DFT results

With RPBE, we obtain for tetragonal Pt4CsSi4 [I4/m] (face: (3 1 0)) (remark: on (310)) a PZC (RPBE) of -1.09 V and a Cdl (RPBE) of 12.2 μF/cm².